- NaPu₂F₆ (space group I4/mmm): r2SCAN+U volume 15 Å³/atom
- Au₇ZnAl₂ (space group I4/mmm): r²SCAN permittivity at 633 nm (ε1) -21, permittivity at 633 nm (ε2) 8.6
- BiAsTe₃ (space group P2₁/m): HSE06+SOC mean electron mass 0.43 m_e
- ScPd6Au2 (space group P42/mnm): r²SCAN interband ε2 (0.5 eV) 64, interband ε2 (0.75 eV) 38, interband ε2 (1 eV) 32, interband ε2 (1.25 eV) 25, interband ε2 (1.5 eV) 23, interband ε2 (2 eV) 20